DFT results

Y2Pd4ZnSi3 (P-4m2, tetragonal); r2SCAN-L; electronic DOS in a window of about ±0.4 eV centered on the Fermi energy 0.544 states/eV per atom